{"compound": "fluorinated monoclinic HfO₂(001) surface bearing 7.6 bridging F/nm², after 2.8 O/nm² were each substituted by 2 F", "system": "1.05 nm² slab cell", "method": "HSE06//r²SCAN+rVV10", "remark": "a rebuilt layer, which a real surface needn't reach; the starting surface has a lower form", "slab VBM vs. vacuum [eV]": -9.84, "CBM of the slab vs. vacuum [eV]": -3.97}
{"compound": "β-Si3N4", "space_group": "P63/m", "system": "Sb on N's site, charge -1, spin 1/2, on the N site with 3 Si at a mean 1.74 Å, about Cs symmetry, nucleus: N with 3 Si at 1.76 to 1.77 Å, 2.36 Å from the atom with the most spin", "method": "r²SCAN on HSE06 geometries", "remark": "this charge is never the stable one; in a test radical the isotropic part was over 25% off the all-electron value", "isotropic part of the nitrogen-14 hyperfine tensor [MHz]": 7.04, "¹⁴N anisotropic hyperfine constant b (A∥ = a + 2b) [MHz]": 1.55}